compound	symmetry	method	result
AgCuPdO2	P2	r2SCAN	mass density 8.03 g/cm^3; E_hull (compound itself excluded from the hull) 123 meV/atom; cohesive energy of the solid 3.76 eV/atom; density of states at the Fermi level 0.35 per eV per atom
Zn₅Fe₂O₈	R3m	r2SCAN+U	stabilisation energy of spiral magnetic order with respect to the lowest-energy collinear order 8.7 meV per magnetic atom; magnitude of the spin-spiral wave vector q 372 ° per nm; spin-spiral wavelength λ 10 angstrom; angle away from parallel or antiparallel alignment for the spiral's nearest rotating spins 60 deg
MgBe₆C₂N₂	R-3m	diffusion Monte Carlo on cohesion (with LDA's fixed nodes, against r2SCAN)	cohesive energy correction ΔE_coh from diffusion quantum Monte Carlo -0.25 eV/atom
FeRuPd₂	I4/mmm	r2SCAN	net magnetic moment μ 1.48 Bohr magnetons per atom